DFT results

Compound	Symmetry	Method	Density [g cm⁻³]	E_compound − E_competing phases [meV/atom]	Cohesive energy [eV atom⁻¹]	Electronic density of states at the Fermi level N(EF) [per eV per atom]
orthorhombic YNiGe	Imm2, No. 44	r2SCAN	6.72	36	5.01	0.75